Calculated properties

[r2SCAN+SOC] L10 NiPt (P4/mmm): total magnetic moment per atom = 0.6 μB per atom; vs experiment: NiPt (disordered, Fm-3m): saturation moment per atom = 0.25 μB (disordered, vibrating sample magnetometer)